{"compound": "gaseous ZrCl3", "system": "10 Pa in 100 Pa of N2", "method": "unimolecular rate theory on r2SCAN-D4//PBE0-D3(BJ)", "remark": "the same calculation in ωB97M-V missed its lab check on main-group rates; a ground state's spin is unsure", "upper bound on the total one-step unimolecular decomposition rate constant, as log10(k/s⁻¹), at 100 °C": -56.8, "upper bound on the total one-step unimolecular decomposition rate constant, as log10(k/s⁻¹), at 200 °C": -42.0, "upper bound on the total one-step unimolecular decomposition rate constant, as log10(k/s⁻¹), at 300 °C": -32.4, "upper bound on the total one-step unimolecular decomposition rate constant, as log10(k/s⁻¹), at 400 °C": -25.8}
{"compound": "gaseous CH3CHNH", "system": "10 Pa in 100 Pa of N2", "method": "unimolecular rate theory on ωB97M(2)//PBE0-D3(BJ)", "remark": "the same calculation in ωB97M-V missed its lab check on main-group rates; faster routes may be missing", "upper bound on the total one-step unimolecular decomposition rate constant, as log10(k/s⁻¹), at 100 °C": -35.9, "upper bound on the total one-step unimolecular decomposition rate constant, as log10(k/s⁻¹), at 200 °C": -24.8, "upper bound on the total one-step unimolecular decomposition rate constant, as log10(k/s⁻¹), at 300 °C": -17.5, "upper bound on the total one-step unimolecular decomposition rate constant, as log10(k/s⁻¹), at 400 °C": -12.4}